DFT results

RPBE ΔSCF on r2SCAN+rVV10 geometries predicts that a Xe atom (no bond to the surface) of reacted XeF2 (split into Xe (with no bond to the surface) and 2 × F (on Ta)) on bare Ta(110) slab (surface coverage 0.81 nm⁻²) (remark: not checked against measurements; other products may be lower) has a core-level Xe 3d5/2 binding-energy shift (relative to Xe bonded to 2 F in gaseous XeF2, after adding the adsorbate-free surface's work function) of -4.40 eV.